Simulation summary

We ran HSE06 hybrid DFT on rhombohedral Ag₂CaGa (space group R3̄m) and found that its density of states within about 0.2 eV of the Fermi level is 0.305 states/eV per atom and its mean Fermi velocity is 10.12 10⁵ m/s.
When a neutral Si vacancy (next to 1 Fe, 6 Mn and 6 Si) in Mn3FeSi4 (space group R3) (32-atom cell) is calculated with HISS, the density of states within about 0.4 eV of the Fermi level is 0.262 states/eV per atom, the spin polarisation near the Fermi level is -21.96 %, the net spin moment of the cell is 41.01 μB and the largest spin moment on one atom is 3.387 μB.